Simulation summary

C13H17NO (No. 4); hybrid DFT (HSE06); theoretical smallest direct band-gap energy E_g,dir 4.95 eV; theoretical band-gap energy (incl. SOC) 4.85 eV
C7H15ClN2O4 (No. 1); hybrid DFT (HSE06); theoretical smallest direct band-gap energy E_g,dir 6.44 eV; theoretical band-gap energy (incl. SOC) 6.35 eV
ZnMnF6 (P-31c); hybrid DFT (HSE06); theoretical smallest direct band-gap energy E_g,dir 4.83 eV
Rb6ZnCl8 (No. 148); r²SCAN+rVV10; theoretical smallest direct band-gap energy E_g,dir 4.93 eV
CdC4O4·2H2O (P21/c); hybrid DFT (HSE06); theoretical smallest direct band-gap energy E_g,dir 4.11 eV; theoretical band-gap energy (incl. SOC) 4.11 eV
CaAsP (No. 9); hybrid DFT (HSE06); theoretical smallest direct band-gap energy E_g,dir 1.27 eV; theoretical band-gap energy (incl. SOC) 1.01 eV
RbK2TlBr4 (P2/m); hybrid DFT (HSE06); theoretical smallest direct band-gap energy E_g,dir 4.70 eV; theoretical band-gap energy (incl. SOC) 4.39 eV; theoretical minimum vertical band gap in the presence of SOC 4.44 eV
RbGaGeSe3 (No. 63); hybrid DFT (HSE06); theoretical smallest direct band-gap energy E_g,dir 1.39 eV; theoretical band-gap energy (incl. SOC) 1.00 eV